Simulation summary

Q: What does r²SCAN+rVV10 give for a top Hf atom (originally bonded to 6 F) carrying 2 H (the surface has 2 F fewer) on amorphous HfOF2 model (periodic surface cell, 1.39 nm² in area) (remark: one site of one small amorphous model)?
A: The Bader charge on Hf is 2.73 e, the Q_Bader(ligands, total) is -1.15 e, the outward shift of the Hf atom is -0.22 Å, the d_min(Hf–surface) is 2.03 Å and the residual coordination number of the Hf atom to the surface is 3.

Task: estimate the r²SCAN+rVV10 result for a top Hf atom (originally bonded to 4 O and 3 Cl) carrying 1 OH (the surface has 1 Cl fewer) on chlorinated (-111) facet of m-HfO2 carrying 9.2 Cl per square nanometre (periodic surface cell, 1.31 nm² in area) (remark: a state may be metastable; includes the strain of a crowded layer).
Answer: Bader charge on Hf 2.69 e, Q_Bader(ligands, total) -0.70 e, outward shift of the Hf atom -0.02 Å, d_min(Hf–surface) 2.03 Å and residual coordination number of the Hf atom to the surface 6